DFT results

r²SCAN+U gives Cs3NiO2(O2)2 in P-1 an atomic volume of 23.0 Å³/atom.

DFT (r2SCAN) predicts that Li9Sm3Tl4 in C2 (metal: Li) has an onset voltage of reduction relative to lithium of 0.10 V, a Q_red (first step, Li uptake) of 27 mAh/g, an oxidative stability limit versus lithium of 0.16 V and a first-step Li extraction capacity of 60 mAh/g.

DFT (r2SCAN) gives FeAsSe in P21/c a formation enthalpy of -0.20 eV atom⁻¹.

DFT (r2SCAN) gives Sr4Ca2Au2Pb in Immm an atomic volume of 34.9 Å³/atom.

DFT (r2SCAN) predicts that TiInB in R-3m has an atomic volume of 14.6 Å³/atom.

PBEsol's harmonic phonons gives MgBe2As2 in P-3m1 a zero-point renormalization of the band gap at fixed lattice parameters of -48 meV and a band gap renormalization at 300 K (fixed lattice) of -57 meV.

r²SCAN+rVV10 predicts that PbBr3 in Pm-3m has a formation enthalpy of -0.52 eV atom⁻¹.

DFT (r2SCAN) gives Li2CdSiO4 in Pmn21 a formation enthalpy of -2.39 eV atom⁻¹.